First-principles data

Al2PSbO8 (Cmmm)
functional: MGGAC
calculated smallest direct gap: 3.375 eV

W3S5Se (P3m1)
functional: HSE06+D3(BJ)
calculated smallest direct gap: 1.948 eV
hole conductivity effective mass (directional harmonic mean): 0.583 m_e

AlAs
functional: r2SCAN+D3(BJ)
calculated smallest direct gap: 2.647 eV
measured: smallest direct gap 2.95 eV (zincblende, 300 K)

Na2PtSe2 (Cmc2_1), +1.2% uniaxial strain along [010]
functional: DFT-r2SCAN
calculated smallest direct gap: 1.675 eV

K2Li2TiSe4 (C222), +1.5% shear strain between [100] and [001]
functional: DFT-PBEsol
calculated smallest direct gap: 1.661 eV

Zr2TiHfO8 (C222), on the lattice of Zr2TiGeO8
functional: GW (G0W0@r2SCAN)
calculated smallest direct gap: 5.141 eV

ZnTiF6 (Fm-3m), -1.5% biaxial strain in the (001) plane
functional: GLLB-SC
calculated smallest direct gap: 7.015 eV

ordered SrS0.75Se0.25 (Pm-3m)
functional: DFT-HSE06
calculated smallest direct gap: 3.345 eV

ZnGa4P4S (R3m)
functional: vdW-DF-C09
calculated smallest direct gap: 1.484 eV

Sr2Mg3O5 (Immm)
functional: DFT-HSE06
calculated smallest direct gap: 3.340 eV

BaSrPt2O6 (Amm2)
functional: DFT (LDA)
calculated smallest direct gap: 0.701 eV

BaCu2S2 (I4_1/amd)
functional: SCAN
calculated smallest direct gap: 1.803 eV
measured: BaCu2S2 (α, Pnma): band gap 2.3 eV